- (101) surface of α-cristobalite SiO2 with 4.9 Q³ silanols/nm², band of the antisymmetric N-C stretch of CH2 bonded to C and N (mixed with the rock of CH3 bonded to C; one mode per cell) at the reacting site after the step O-H* + SiMe3(NEt2) → O-SiMe2(NEt2)* + CH4, cell area 1.6 nm²: GGA-PBEsol (remark: not checked against measurements; the product may have lower forms) IR intensity per cell from the dynamic dipole normal to the surface 0.2 km/mol
- Na2Si2O5 in the amorphous state, one He atom, at one cell's bottleneck, in a ring of 2 Na, 5 Si and 7 O atoms, centred 1.22 Å from the nearest atom of the undisturbed glass, closest contact He to O 2.36 Å: r²SCAN+rVV10 (remark: not checked against measurements; a learned potential made the glass; bonds of the glass change) overall permeation barrier along the optimal minimum-energy path (MEP) through the glass, referenced to the isolated gas species 0.34 eV, percolation barrier for diffusion through the glass, measured from the deepest site 0.36 eV, ΔZPE (permeation barrier) 0.04 eV
- Ti-terminated TiN(111) surface, free of adsorbates, etch step NF3(g) → 3 F (each on 3 Ti) + N (on 3 Ti) (NF3 breaking its N-F bond), 0.93 nm² surface cell: r²SCAN+rVV10 (remark: not checked against measurements; its electronic state is in doubt; r2SCAN+rVV10's magnetism here may be an artefact) energy of the product relative to the separated reactants -16.96 eV
- amorphous 10:1:1 indium-gallium-zinc oxide, In atom (bonded to 5 O; to 6 O without the defect; 2.79 Å from the defect) at an O vacancy with one H 2.1 Å away (charge -1; as H on metal; the missing O was bonded to 3 In and 1 Zn; the metals nearest to the vacant site are In at 1.6 Å, In at 1.8 Å, Zn at 2.4 Å, In at 2.8 Å and In at 3.5 Å): r²SCAN (remark: such values missed their lab check, which had only other elements; a learned potential made the glass; it may ionize in a larger cell; metals trap two of the electrons, and in HSE06 such forms are almost never as stable as charge +1) C_Q(¹¹⁵In) -308 MHz, quadrupolar asymmetry 0.58
- H-passivated Si(110) slab, one H per top Si atom, with 3.2 HCl per square nanometre adsorbed on it, removal of one surface atom as SiHCl2(g), 1.25 nm² surface cell: HSE06//r²SCAN+rVV10 (remark: not checked against measurements; a rebuilt layer, which a real surface needn't reach; an upper bound) E_removal (easiest site found, any ligands from the surface) 2.88 eV
- elementary step SiH3* → SiH2* + H* on the Si-precovered (15.3 per nm²) Si-terminated IrSi(011) surface, axes b < a < c, surface cell area 1.57 nm²: RPBE//rev-vdW-DF2 (remark: the layer is metastable; the clean surface's value is doubtful) change in transition-state energy from the clean surface, with both energies relative to the gas 0.82 eV
- reaction Ir(CH2CHCH2)(CO)3(g) + 17/2 O3(g) → Ir(s) + 3 CO2(g) + 3 CO(g) + 17/2 O2(g) + 5/2 H2O(g): RPBE//rev-vdW-DF2 (remark: this method missed its lab check, putting depositions too far uphill) ZPE-uncorrected reaction energy (electronic energies only) -28.36 eV, ΔG at 200 °C with each gas at 1 bar -33.39 eV, ΔG at 300 °C with each gas at 1 bar -34.45 eV, ΔG at 400 °C with each gas at 1 bar -35.47 eV
- Be-substituted polar orthorhombic Hf0.5Zr0.5O2 with Be on 3.12% of cation sites and 1.56% of the O sites vacant to compensate it, in-plane lattice fixed to the polar phase's (001) plane at +2% biaxial strain, most stable orientation of this phase, one Zr16Hf15BeO63 special quasirandom structure: r²SCAN+rVV10 volume per cation 34.26 Å3, mean in-plane stress (tensile positive) 5.4 GPa
- BN [F-43m], vacancy-carbon pair (v_N–C_B), charge state +1, C_3v symmetry: PBEsol at r²SCAN's lattice average C–N bond length over 3 bonds to the defect C 1.476 Å
- a-InGaZnO4 (6.9 OH/nm²), surface In atom (bonded to 5 O; 3.8 Å below the adsorbate-free surface's top heavy atom) beside the adsorbed product of the step O-H* + O-AlCl2* → (O)2AlCl* + HCl (earlier: AlCl3 monomer binds at O-H and loses Cl as HCl), at a coverage of 0.86/nm²: r²SCAN ΔSCF on r²SCAN+rVV10 geometries (remark: its lab check passed, but had no case like this; one small patch, and a learned potential made the glass; the surface is metastable, as it has a lower form; the product may have lower forms) XPS chemical shift of In 3d5/2 from the substrate component 0.22 eV, ΔBE_initial(In 3d5/2) vs. substrate peak 0.19 eV, In 3d5/2 core-level shift from the substrate line (final-state part only) 0.03 eV
- hydrogen-terminated germanium (111) with one Ge-H bond per top-layer atom, etch step (*Ge)GeH3 → *GeH + GeH2(g) (GeH2 leaving), 1.25 nm² surface cell: r²SCAN+rVV10 (remark: its k-points omit Γ, so the gap may be too wide; the saddle covers only part of the step) calculated electronic gap of the thin slab model at the TS geometry, counting surface states 1.50 eV
- surface reaction SiH2I2* → SiHI2* + H* over MnP-structured RhSi(011), Si-terminated, axes b < a < c, with a preadsorbed Cl density of 8.8 per nm², surface cell area 1.58 nm²: RPBE//rev-vdW-DF2 (remark: no saddle, and the path may rise further) maximum energy along the proposed path relative to the separately adsorbed products 1.28 eV